formula & space group & case & method & CBM depth below vacuum [eV] \\
\hline
HfGeO$_{4}$ (hafnium germanate) & Cmmm & (100) slab, 9.8 Å film & DFT (PBE) & 7.06 \\